Calculated properties

With HISS, we obtain for a Ge vacancy with added 2 H near the interface of pseudomorphic Si0.5Ge0.5 on Si(001) (3.5 Å into the Si0.5Ge0.5 from interface 1) (remark: one site in one model; shallow levels aren't counted) an equilibrium charge state with E$_F$ = E$_{VBM}$ of Si$_{0.5}$Ge$_{0.5}$ of 0.00 e and a lowest-energy charge state with the Fermi level at the Si$_{0.5}$Ge$_{0.5}$ CBM of -1 e.